LDA (VWN) gives Pd₃Pt in I4/mmm, #139 (remark: doubtful: it includes the strain energy of another functional's geometry) a relative energy vs. the Pm-3m polymorph of 6.24 meV per atom.